DFT results

Ti2CN [P4/mmm], 1 + 1 superlattice by optB88-vdW → cell volume per atom 9.8 Å3/atom
AuCu3-type YIn3, at 2 GPa by DFT-r2SCAN → D(E) averaged from about 0.2 eV below to about 0.2 eV above E_F 0.423 states/eV per atom
tetragonal ordered Hf0.5Zr0.5VN2 [P4/mmm, tetragonal] by MACE-MPA-0 (machine-learned potential) → cell volume per atom 10.6 Å3/atom
antifluorite sodium sulphide [Fm-3m, cubic] by DFT-PBEsol → a-axis length 6.509 Å, crystal density 1.879 g cm⁻³, ⟨d_NN⟩ 2.819 Å, shortest S–neighbor distance in the first coordination shell 2.819 Å, longest S–neighbour distance in the first coordination sphere 2.819 Å [experiment: a = 6.539 Å (antifluorite), density 1.856 g/cm³ (C1)]